{"compound": "Ge₄SeSnTe₄", "space_group": "#8", "method": "r²SCAN+rVV10", "shortest center-to-vertex distance in the Ge coordination polyhedron [Å]": 2.815, "longest Ge bond length in the first coordination shell [Å]": 3.147}
{"compound": "Nb4AsP3", "space_group": "Pmm2", "system": "-1.5% uniaxial strain along [010]", "method": "DFT-PBEsol", "remark": "doubtful", "mean density of states in a window of roughly ±0.2 eV centred on EF [states/eV per atom]": 0.139}